Calculated properties

At the r2SCAN+rVV10 level, AlEt3 adsorbed on α-cristobalite SiO2(101) with 4.9 Si-CH3 per nm² (coverage 0.61 per nm², intact) shows a shortest non-bonded adsorbate Al to surface H distance of 2.32 angstrom and a largest Δd(Al-C) on adsorption of 0.010 angstrom.